Simulation summary

triclinic NiV2O6, element: Ni by PBEsol+U+V (U and V by linear response) -> largest magnetic moment on any atom calculated with PBEsol+U+V 1.70 μB
Mg3NiO4 (space group Pm-3m), element: Ni by PBEsol+U+V (U and V by linear response) -> largest magnetic moment on any atom calculated with PBEsol+U+V 1.65 μB